formula  symmetry  method  cell volume per atom [Å³ per atom]
Sc₃LaN₄  No. 65  PET-OMAD-S (machine-learned potential)  12.9